Simulation summary

When the recoil ejection of GeO from the surface of initially bare Ge(100), with buckled dimers (p(2×2)), then modified (added O: 0.8 per nm²) (kick along the outward normal to the group GeO as a whole with ligands that it shared with its neighbours, which has 2 Ge-Ge and 1 O-Ge bonds to the surface and whose Ge lies 0.07 Å below the highest atom, 1.28 nm² cell at 0 K, one trajectory after a recoil of 5.461 eV) is calculated with r2SCAN molecular dynamics, the normal translational energy of GeO at t = 15.89 fs is 4.23 eV, the normal translational energy of GeO at t = 36.34 fs is 2.10 eV, the normal translational energy of GeO at t = 63.34 fs is 1.37 eV, the normal translational energy of GeO at t = 90.34 fs is 1.74 eV, the normal translational energy of GeO at t = 117.34 fs is 1.16 eV and the normal translational energy of GeO at t = 156.34 fs is 0.62 eV. When a Zn atom (bonded to 3 O and 1 H; to 4 O without the defect; 1.68 Å from the defect) at an O vacancy holding two H (charge 0; as two H on metals; the missing O was bonded to 1 In, 1 Ga and 2 Zn; nearest metals In at 2.1 Å, Zn at 2.1 Å, Zn at 2.1 Å, Ga at 2.5 Å and Zn at 3.4 Å) in amorphous In-Ga-Zn oxide (In:Ga:Zn = 1:1:2) is calculated with HSE06 on r2SCAN geometries (remark: such values missed their lab check; a learned potential made the glass), the nuclear quadrupole coupling constant C_Q of ⁶⁷Zn is 8.3 MHz. When O at the coherent twin boundary of a Σ3 (111)[1-10] symmetric tilt bicrystal of fcc Ir (substituted for Ir, areal solute concentration 5.21 atoms/nm²) is calculated with r2SCAN + Landauer transport (remark: this method missed its lab check on pure metals' clean boundaries; may not be converged), the ΔRA relative to the clean boundary is 0.637 fΩ m², the Sharvin-corrected specific resistance is 0.735 fΩ m², the mean electron reflectivity is 58.2 % and the Landauer–Büttiker conductance per unit area is 0.7918 ×10¹⁵ S/m². We ran DFT-r2SCAN on an O atom (bonded to 2 Ga and 1 Zn; 3.86 Å from the defect) at an O vacancy (charge 0; the missing O was bonded to 2 Ga and 1 Zn; nearest metals Ga at 1.3 Å, Ga at 1.5 Å, Zn at 3.1 Å, Ga at 3.9 Å and In at 3.9 Å) in amorphous InGaZnO4 of low density (5.24 g/cm³) (remark: not checked against measurements; a learned potential made the glass; with the core hole its sign may differ) and found that its ΔEB(O 1s, initial state) with respect to the pristine-film O average is 0.17 eV and its O 1s binding energy shift without final-state effects, relative to the same atom in the absence of the defect is 0.01 eV. When an Y atom dissolved interstitially in amorphous Ru37Ta37N26 (initially placed in the largest voids and relaxed, averaged over sites) is calculated with RPBE on r2SCAN geometries (remark: not checked against measurements; a learned potential made the glass), the solution energy relative to bulk Y is -0.49 eV. We ran optB88-vdW on rev-vdW-DF2 geometries on an ordered monolayer of the carboxylic acid C13H26O2 (R-COOH → RCOO* + ½ H2, R = dodecyl) on clean Pt(111) single-crystal surface (surface density 3.75 molecules per nm², 1 in each cell) (remark: this kind of calculation missed its lab check; such changes were mostly too negative; noisy by about 0.05 eV) and found that its work function change upon coating is -1.81 eV. We ran RPBE//r2SCAN+rVV10 on the etch reaction 1/2 Sc2O3(s) + 3 CF3COOH(g) → Sc(CF3COO)3(g) + 1.5 H2O(g) of bulk Sc2O3 [Ia-3] (remark: only r2SCAN+rVV10 has a lab check's verdict) and found that its overall reaction energy, normalised to the number of atoms removed is 0.16 eV. We ran rev-vdW-DF2 on CH3 adsorbed on Al/Rh-terminated RhAl(110) precovered with 9.9 Al per nm² (1.01 nm² cell) and found that its net QTAIM charge on the adsorbate is -0.73 e, its ΔΦ_ads is 0.05 eV and its highest unscaled harmonic adsorbate frequency ω_max is 3009 cm⁻¹. We ran r2SCAN with HSE06 band edges on Ge at the Dy position in cubic dysprosium oxide (Wyckoff 8a site with 6 O neighbours, mean distance 2.28 Å, under the most favourable growth conditions, Δμ_Ge = 0 eV and Δμ_Dy = -4.83 eV relative to the elemental phases) (remark: the guest's 4f shell is frozen; not checked against measurements) and found that its formation energy E_f of the defect with charge +1 for a Fermi level at the top of the valence band is -1.35 eV, its formation energy E_f of the defect with charge 0 for a Fermi level at the top of the valence band is 2.82 eV and its formation energy with the Fermi level at midgap is 1.38 eV. We ran transition-state theory on rev-vdW-DF2//r2SCAN+rVV10 on the reaction O-H* + BEt3 → O-BEt2* + C2H6 (first ligand exchange) on α-Al2O3(0001) bearing 15.3 bridging OH per nm² (hydroxylated) (A_cell = 1.37 nm²) (remark: r2SCAN+rVV10 missed its lab check on barriers; a higher saddle may lie on the way; other bonds change too) and found that its log10 surface reaction rate constant (s⁻¹, from the adsorbed state, 100 °C) is -6.4, its log10 surface reaction rate constant (s⁻¹, from the adsorbed state, 200 °C) is -2.4, its log10 surface reaction rate constant (s⁻¹, from the adsorbed state, 300 °C) is 0.2 and its log10 surface reaction rate constant (s⁻¹, from the adsorbed state, 400 °C) is 2.1. When wurtzite GaN with Be on 12.5% of the cation sites and Si on 12.5% of the cation sites (stress-free, one quasi-random Ga36Be6Si6N48 cell, lowest unconstrained path found for polarization reversal in 48 formula units) is calculated with r2SCAN+rVV10, the volume per cation site at the transition state is 21.65 Å3, the c/a ratio in the transition-state geometry is 1.648 and the calculated band-gap energy (at the transition state) is 2.5 eV. When a pair made of Y at the Al position and a native N interstitial in AlN (aluminum nitride) (charge 0, spin 1/2, about Cs symmetry, nucleus: N with 1 N at 1.34 Å, 2 Al at 1.79 to 1.91 Å and 1 Y at 2.29 Å, part of the defect and with the most spin, mean of 2 alike) is calculated with DD-PBE0 on HSE06 geometries, the isotropic part of the nitrogen-14 hyperfine tensor is 11.2 MHz, the ¹⁴N dipolar HFCC A_dip (A∥ = A_iso + 2A_dip) is 21.1 MHz, the quadrupolar coupling constant CQ for nitrogen-14 is -4.29 MHz and the net spin within the atom's Voronoi cell is 0.397 electrons. We ran DFT-r2SCAN on an ordered substitutional alloy with Bi occupying 1/16 of the Mo sites in Mo (molybdenum) [#229] (neutral Mo15Bi supercell, space group Pm-3m) (remark: good to about 1 Å³) and found that its solute-induced change in volume ΔV per atom of bismuth, referenced to the pure matrix is 7.0 Å3. We ran LAK on r2SCAN geometries on an O atom (bonded to 1 In and 3 Zn; 2.74 Å from the defect) at interstitial H (charge -1; as H on metal; nearest metals Zn at 1.6 Å, In at 2.2 Å, Zn at 2.4 Å, In at 3.1 Å and Zn at 3.1 Å) in amorphous ternary oxide containing indium and zinc in a mole ratio of 1 to 2 (remark: such values missed their lab check; a learned potential made the glass; usually not the lowest form at this charge) and found that its ¹⁷O quadrupolar coupling constant C_Q is -2.35 MHz. When InP (F-43m) with Pb on 1.56% of the In sites (3.1×10²⁰ cm⁻³) (periodic array of neutral dopants, at the undoped r2SCAN+rVV10 lattice, no spin-orbit coupling) is calculated with TASK on r2SCAN geometries (remark: not checked against measurements), the shift of the valence band maximum on doping, referenced to the host atomic cores is -0.002 eV, the Bloch character retained by the valence band edge is 100 %, the projection of the VBM state onto Pb is 0.3 % and the exchange splitting of the valence band maximum (minority minus majority spin) is 0.015 eV. When N on O's site near the interface of amorphous SiO2 on amorphous InGaZnO4 (3.0 Å into the amorphous InGaZnO4 from interface 1, at a site bonded to 1 Ga + 1 In + 2 Zn) is calculated with DFT-HSE06 (remark: one site in one model), the integrated spin density in charge state +5 is 0.00 μ_B, the nearest-neighbor distance of the N atom, to O, charge state +5 is 1.218 angstrom and the IAO charge of the N atom, charge state +5 is 0.34 e.